DFT results

Calculations on rhombohedral KN3 (R-3m) with SCAN+rVV10 yield a harmonic mean of the directional hole effective masses of 2.369 m₀.

With LDA, we obtain for a two-dimensional crystal of hexagonal SnAt2 (P6_3mc) (3 ML) a harmonic mean of the directional hole effective masses of 1.395 m₀.

With PBEsol+D3, we obtain for rhombohedral SrMgSe2 (R-3m) a harmonic mean of the directional hole effective masses of 0.355 m₀, an arithmetic mean of the Voigt and Reuss shear moduli of 33.89 GPa, an E_VRH of 84.70 GPa, a C11 of 96.71 GPa and a C12 of 34.95 GPa.

Calculations on rhombohedral Cs3SbTe3 (R3m) with PBEsol yield a harmonic mean of the directional hole effective masses of 1.131 m₀.

With PBEsol, we obtain for monoclinic ZrW2O8 (C2/m) (remark: doubtful) a harmonic mean of the directional hole effective masses of 3.410 m₀.

With AK13, we obtain for tetragonal LiAgAl2S4 (I-4) a harmonic mean of the directional hole effective masses of 2.291 m₀.

With PBEsol, we obtain for tetragonal Cs2KMoBr4Cl2 (I4/mmm) (remark: doubtful) a harmonic mean of the directional hole effective masses of 2.496 m₀.

With r²SCAN+SOC, we obtain for tetragonal BeAg2SnS4 (I-42m) a harmonic mean of the directional hole effective masses of 0.467 m₀.

With SCAN+rVV10, we obtain for Bi3AsSe3O4 (Amm2) (remark: doubtful) a harmonic mean of the directional hole effective masses of 0.465 m₀.

Calculations on orthorhombic CsKS (Pnma) with r²SCAN (remark: doubtful) yield a harmonic mean of the directional hole effective masses of 1.892 m₀.

With HSE06, we obtain for Cs4BiSbO5 (Cm) (remark: doubtful) a harmonic mean of the directional hole effective masses of 2.695 m₀.

Calculations on a two-dimensional crystal of rhombohedral TiSnPtS6 (R3) (3 ML) with r²SCAN+rVV10 yield a harmonic mean of the directional hole effective masses of 4.088 m₀.

Calculations on monoclinic Tl2TeCl2Br4 (C2/m) with r²SCAN+rVV10 yield a harmonic mean of the directional hole effective masses of 3.204 m₀.

With rMS-RPBEl, we obtain for trigonal Ba3HfTiMnO9 (P3m1) (remark: doubtful) a harmonic mean of the directional hole effective masses of 1.223 m₀.

With PBEsol, we obtain for monoclinic MgGaAlSe2S2 (C2) (remark: doubtful) a harmonic mean of the directional hole effective masses of 0.560 m₀.

With r²SCAN+D3(BJ)+SOC, we obtain for orthorhombic ordered Mg0.5Zn0.5Se (Pmc2_1) a harmonic mean of the directional hole effective masses of 0.432 m₀.

Calculations on monoclinic Rb2TeO2F4 (C2/m) with HISS (remark: doubtful) yield a harmonic mean of the directional hole effective masses of 5.167 m₀.

With rVV10, we obtain for a two-dimensional crystal of monoclinic WSTe (Pm) (2 ML) (remark: doubtful) a harmonic mean of the directional hole effective masses of 1.809 m₀.

With r²SCAN, we obtain for MgCdZnTe3 (Imm2) a harmonic mean of the directional hole effective masses of 0.312 m₀.

Calculations on triclinic AgAu3Hg4Se2S2 (P1) with SOGGA yield a harmonic mean of the directional hole effective masses of 0.220 m₀.

With revTPSS, we obtain for orthorhombic Ti3SnO8 (Immm) a harmonic mean of the directional hole effective masses of 1.972 m₀.

Calculations on rhombohedral Sr2AuN (R3m) with vdW-DF3-opt2 yield a harmonic mean of the directional hole effective masses of 2.884 m₀.

Calculations on tetragonal ZnAl2Se2S2 (P-42m) with MS1 yield a harmonic mean of the directional hole effective masses of 0.814 m₀.

With r²SCAN+rVV10, we obtain for monoclinic CaPb2O2Cl2 (C2/m) (remark: doubtful) a harmonic mean of the directional hole effective masses of 3.015 m₀.